First-principles data

Cs3Au3Sb2 (R-3m, no. 166) was studied in an optimally tuned hybrid (PBE-based, with a spin-orbit correction), where its calculated excess of the least direct gap over the band gap, by the optimally tuned hybrid equals 0.21 eV.

AuCd (P4/m, no. 83) (spin-unpolarized) was studied in r²SCAN, where its calculated band gap equals 0.00 eV.

Within r²SCAN, Ca3TaSb5 (P63/mcm, no. 193) is found to have a calculated band gap of 0.00 eV.

BaSi5PN9 (Cm, no. 8) was studied in r²SCAN, where its net magnetic moment equals 0.00 μB per atom.